{"formula": "Al1 As1 Bi1 Ga1(11-20) surface", "sg": "R3m, No. 160", "case": "6.5 Å slab", "xc": "PBE", "WF [eV]": 4.57}
{"formula": "intermetallic Li9Al4(1 0 0) surface", "sg": "P-1, No. 2", "case": "8.7 Å slab", "xc": "LDA", "WF [eV]": 3.24}
{"formula": "intermetallic MnNi2", "case": "(110) thin film, thickness ≈ 8 Å", "xc": "PBEsol", "WF [eV]": 4.54}
{"formula": "intermetallic LaAl2Pb2(10-11) surface", "sg": "P-3m1, No. 164", "case": "7.3 Å slab", "xc": "LDA", "WF [eV]": 4.19}
{"formula": "CuAl6", "sg": "C2/m", "case": "(100) surface, 16.8 Å film", "xc": "PBE", "WF [eV]": 4.18}
{"formula": "Si1 Sn1 Te1", "case": "two-dimensional (2D) nanosheet", "xc": "r2SCAN", "WF [eV]": 4.85}
{"formula": "intermetallic AuAg(11-20) surface", "sg": "R-3m, No. 166", "case": "5.8 Å slab", "xc": "PBE", "WF [eV]": 4.46}
{"formula": "As1 In1 S4", "sg": "P2/m, No. 10", "case": "two-dimensional (2D) nanosheet, layer count 1", "xc": "PBE+D3(BJ)", "WF [eV]": 6.09}
{"formula": "Al2 N1 P1(11-20) surface", "sg": "R-3m, No. 166", "case": "4.7 Å slab", "xc": "LDA", "WF [eV]": 4.98}
{"formula": "molybdenum phosphide (MoP4)", "sg": "C2/c, No. 15", "case": "(0 0 1)-oriented surface, 5.5 Å slab", "xc": "LDA", "WF [eV]": 5.38}
{"formula": "WAlN2", "sg": "P3m1", "case": "(11-20) surface, 8.9 Å film", "xc": "PBE", "WF [eV]": 3.51}
{"formula": "Pd", "case": "(311) thin film, thickness ≈ 10 Å", "xc": "PBE", "WF [eV]": 4.78}